First-principles data

Formula & Symmetry & System & Method & Remark & Result \\
\hline
hcp Sn & - & under 3 GPa & WC & - & average DOS within approximately ±0.2 eV of the Fermi level 0.481 states/eV per atom \\
tetragonal sodium arsenide (NaAs) & P4/mmm, tetragonal & - & PBE & - & average DOS within approximately ±0.2 eV of the Fermi level 0.293 states/eV per atom; average Fermi velocity 11.07 10⁵ m/s \\
orthorhombic titanium silicide (TiSi) & Cmmm, orthorhombic & - & revPBE & - & average DOS within approximately ±0.2 eV of the Fermi level 0.591 states/eV per atom \\
trigonal InAgOTe & P3m1, trigonal & - & RPBE & - & average DOS within approximately ±0.2 eV of the Fermi level 0.444 states/eV per atom; average Fermi velocity 4.443 10⁵ m/s \\
rhombohedral SnSi$_{4}$C$_{3}$Ge$_{2}$ & R3m, rhombohedral & - & GFN1-xTB (tight binding) & - & average DOS within approximately ±0.2 eV of the Fermi level 0.166 states/eV per atom \\
hexagonal niobium carbide (NbC) & P6$_{3}$/mmc, hexagonal & - & LDA & - & average DOS within approximately ±0.2 eV of the Fermi level 0.453 states/eV per atom; average Fermi velocity 5.908 10⁵ m/s \\
monoclinic Co$_{2}$PtNi intermetallic & C2/m, monoclinic & +3.6% biaxial strain in (001), no Poisson relaxation & PBEsol & - & average DOS within approximately ±0.2 eV of the Fermi level 1.198 states/eV per atom; average Fermi velocity 2.820 10⁵ m/s; spin polarisation in the vicinity of the Fermi level -69.52 %; largest local spin magnetic moment μ$_{spin}$ 1.830 μB; average of the two in-plane principal stresses (tension taken as positive) 16.13 GPa \\
D022-TiGa$_{3}$ & - & - & LDA & - & average DOS within approximately ±0.2 eV of the Fermi level 0.346 states/eV per atom; average Fermi velocity 5.630 10⁵ m/s \\
monoclinic chromium tungsten antimonide (Cr$_{3}$WSb$_{4}$) & P2/m, monoclinic & - & PBEsol & - & average DOS within approximately ±0.2 eV of the Fermi level 0.635 states/eV per atom; spin polarisation in the vicinity of the Fermi level 33.67 %; largest local spin magnetic moment μ$_{spin}$ 2.784 μB \\
monoclinic iron cobalt platinum boride (Fe$_{2}$CoPtB$_{2}$) & Cm, monoclinic & - & PBEsol & - & average DOS within approximately ±0.2 eV of the Fermi level 0.868 states/eV per atom; spin polarisation in the vicinity of the Fermi level -45.52 %; largest local spin magnetic moment μ$_{spin}$ 2.168 μB \\
hexagonal strontium lead phosphide (SrPbP) & P$\bar{6}$m2, hexagonal & under 6 GPa & r2SCAN & - & average DOS within approximately ±0.2 eV of the Fermi level 0.335 states/eV per atom; average Fermi velocity 6.593 10⁵ m/s \\
MgFeClBr$_{3}$ & - & two-dimensional (2D) nanosheet & PBEsol & - & average DOS within approximately ±0.2 eV of the Fermi level 0.664 states/eV per atom; spin polarisation in the vicinity of the Fermi level -100 %; largest local spin magnetic moment μ$_{spin}$ 3.455 μB \\
TlAl2CAs & P4mm & +1% biaxial strain in the (001) plane & PBEsol & doubtful & average DOS within approximately ±0.2 eV of the Fermi level 0.088 states/eV per atom \\
tetragonal cerium iron iridium phosphide (CeFeIrP$_{2}$) & I$\bar{4}$m2, tetragonal & same cell size and shape as CeFeCoP$_{2}$ & PBE & doubtful & average DOS within approximately ±0.2 eV of the Fermi level 1.128 states/eV per atom \\
RuCo3Si4 & R3 & +1.5% biaxial strain in the (0001) plane & PBE & - & average DOS within approximately ±0.2 eV of the Fermi level 0.602 states/eV per atom; spin polarisation in the vicinity of the Fermi level -51.89 %; largest local spin magnetic moment μ$_{spin}$ 0.288 μB; strain energy 5.843 meV per atom; average of the two in-plane principal stresses (tension taken as positive) 5.216 GPa \\
face-centered cubic Pt & - & - & r2SCAN & - & average DOS within approximately ±0.2 eV of the Fermi level 1.749 states/eV per atom; average Fermi velocity 4.361 10⁵ m/s \\
NiAl2 & Immm & -0.8% biaxial strain in the (001) plane & PBEsol & - & average DOS within approximately ±0.2 eV of the Fermi level 0.281 states/eV per atom; average Fermi velocity 7.475 10⁵ m/s; strain energy 0.874 meV per atom; average of the two in-plane principal stresses (tension taken as positive) -1.021 GPa \\
tetragonal Cd$_{3}$BN$_{3}$ & P4/mmm, tetragonal & - & PBEsol & - & average DOS within approximately ±0.2 eV of the Fermi level 0.080 states/eV per atom \\
NiBe & Pm-3m & - & PW91 & - & average DOS within approximately ±0.2 eV of the Fermi level 0.480 states/eV per atom; average Fermi velocity 4.152 10⁵ m/s \\
hexagonal Ru & P6$_{3}$/mmc, hexagonal & - & PBEsol & doubtful & average DOS within approximately ±0.2 eV of the Fermi level 1.030 states/eV per atom \\
tetragonal WGeSi & I4mm, tetragonal & - & PBE & - & average DOS within approximately ±0.2 eV of the Fermi level 0.179 states/eV per atom; average Fermi velocity 4.708 10⁵ m/s \\
rhombohedral AlCu intermetallic & R$\bar{3}$m, rhombohedral & - & MS2 & - & average DOS within approximately ±0.2 eV of the Fermi level 0.346 states/eV per atom \\
orthorhombic TiCoIrAl intermetallic & Pmmm, orthorhombic & - & PBE & - & average DOS within approximately ±0.2 eV of the Fermi level 0.557 states/eV per atom; average Fermi velocity 3.577 10⁵ m/s \\
cubic WRhCd$_{2}$ intermetallic & Fm$\bar{3}$m, cubic & same cell size and shape as MnRhCd$_{2}$ & PBE & - & average DOS within approximately ±0.2 eV of the Fermi level 1.993 states/eV per atom; average Fermi velocity 1.501 10⁵ m/s; elastic stiffness coefficient c$_{11}$ 136.6 GPa; elastic stiffness coefficient c$_{12}$ 167.8 GPa; elastic stiffness coefficient c$_{44}$ 83.42 GPa \\